Calculated properties

## MgScPd₆ [P4/mmm]
vdW-DF-cx results
near-Fermi-level density of states (DOS, window half-width ≈ 0.4 eV): 0.811 states/eV per atom

## PtPd [P6̄m2], (112̄0) face, 4.1 Å film
HSE06 results
theoretical energy gap: 0.00 eV

## HfCu2Si2 [I4/mmm], (100) surface, 5.5 Å film
r²SCAN results
specific surface energy: 1.84 J m-2

## CaMnIn₄Se₈ [R3m]
rMS-RPBEl results
near-Fermi-level density of states (DOS, window half-width ≈ 0.4 eV): 0.129 states/eV per atom
near-E_F spin polarization: 81.30 %
max. atomic spin moment m_s: 4.304 Bohr magnetons

## Pb4CdSe2STe2 [Cm]
SevenNet-0 (machine-learned potential) results
transverse sound velocity v_t of the polycrystalline aggregate: 1.213 km/s
Debye temperature from elastic wave velocities: 131.2 K

## ordered TiW₀.₅Mo₀.₅Se₄ [Imm2], As_Se defect (site 3 of 4), 1 in 16
rVV10 results
ΔE_sub: 1.68 eV

## KZrF₅ [Immm]
SevenNet-l3i5+D3(BJ) (machine-learned potential) results
formation energy from the elements: -3.53 eV/atom

## IrNiGe2 [Pmc21], (010) surface, 11.9 Å film
HSE06 results
workfunction: 4.81 eV

## HgZn3S4 [P3m1], (11-20) surface, 3.9 Å film
HISS results
theoretical energy gap: 3.82 eV

## Sc₄AsTe₄ [C2/m]
PET-OMat-S (machine-learned potential) results
formation energy from the elements: -1.27 eV/atom

## TiIrPt₂ [P4/mmm]
r²SCAN results
unit-cell parameter a: 3.858 Å
length of lattice vector c: 3.958 Å

## Ag₂Ti₂HfS₆ [P3̄1m], neutral V_S defect, 33-atom cell, from the pure elements
SCAN+rVV10 results
remark: doubtful: it includes the strain energy of another functional's geometry
formation enthalpy: 2.83 eV

## brookite TiO2 [Pbca]
HSE06 results
theoretical min. direct gap: 3.785 eV
expt.: band gap 3.12 eV (brookite)

## Sc₄IrCoNi₂ [R3̄m], (112̄0) face, 4.4 Å film
r2SCAN+rVV10 results
workfunction: 3.50 eV

## CsCo₂S₂ [I4/mmm], (101) face, 3.6 Å film
CHGNet 0.3.0 (machine-learned potential) results
specific surface energy: 0.34 J m-2

## PbBPO5 [P3221]
revTPSS results
remark: doubtful: it includes the strain energy of another functional's geometry
formation energy from the elements: -2.10 eV/atom

## TiFeSi [Pnma], (010) face, 3.9 Å film
HSE06 results
workfunction: 4.44 eV

## Rb₂CdF₄ [I4/mmm], (001) face, 6.9 Å film
sX-LDA results
theoretical min. direct gap: 6.859 eV

## WPt₈ [I4/mmm]
HSE06 results
remark: doubtful: it includes the strain energy of another functional's geometry
formation energy from the elements: -0.25 eV/atom

## Nb3Te [Pm-3n], B substituting for Te, 1 in 8
HSE06 results
ΔE_sub: 1.72 eV

## Cs₂Ba₃Cu₂Sb₂S₁₀ [P1̄], Te_S defect (site 1 of 5), 1 in 20
DD-r2SCANH results
theoretical widest DOS gap near the Fermi level E_F: 2.861 eV
theoretical E_gap (HOMO-LUMO): 2.861 eV

## Bi₂Sb₂Te₃ [R3̄m], Pb_Bi defect, 1 in 8
HSE06 results
theoretical E_gap (HOMO-LUMO): 0.000 eV

## TiV₂, (110) thin film, about 9 Å thick, with Zr for the outermost Ti
HSE06 results
workfunction: 4.32 eV

## PdAuCuSn₂, (112̄0) thin film, about 9 Å thick (on the ordered crystal's own axes), with Bi for the outermost Sn
r²SCAN results
near-Fermi-level density of states (DOS, window half-width ≈ 0.2 eV): 0.360 states/eV per atom